DFT results

trigonal CoMoTi in P3m1 by optB88-vdW+SOC -> density of states within about 0.2 eV of the Fermi energy 1.325 states/eV per atom, largest single-site spin moment (m_max) 0.681 Bohr magnetons, maximum on-site orbital magnetic moment (absolute value) 0.049 Bohr magnetons